Calculated properties

CsSbO2 [C2/c, #15] | PBEsol, with HSE06's band energies | momentum relaxation time τm of electrons 5 fs | electron mobility along the highest-mobility axis (full matrix elements) 12 cm2/V·s | HSE06 electron DOS effective mass 1.69 mₑ | electron mobility weighted by the density-of-states effective mass to the power 3/2 19 cm2/V·s